## Zr3Rh4P4 (Immm)
r2SCAN results
density of states at the Fermi energy: 0.41 per eV per atom

## LaPd3Ga (Imma)
r2SCAN results
density of states at the Fermi energy: 0.42 per eV per atom

## Ti3GaC (Pmmm)
r2SCAN results
density of states at the Fermi energy: 0.54 per eV per atom

## Ca3Sb4 (Cmcm)
r2SCAN+rVV10 results
density of states at the Fermi energy: 0.39 per eV per atom